First-principles data

polar Pca2_1 ZrO₂(001) slab between the (110) faces of two tungsten electrodes shorted together, 8 cation planes thick, bcc W strained to fit the film, abrupt single-domain model, polarization counted from cubic fluorite, with 1/2 N added for each outermost cation at its top interface, at the top electrode by RPBE on r2SCAN+rVV10 geometries (remark: the same calculation in r2SCAN+rVV10 missed its lab check; includes any change in the interface's bonding) => electron barrier change ΔΦ_n upon polarization switching (away from the electrode minus toward it) -0.01 eV